- Ga on an a-HfSiO4 substrate: DFT (r2SCAN) (remark: a learned potential made the glass; this method failed a lab check: effective work function on HfO₂) EWF 4.253 eV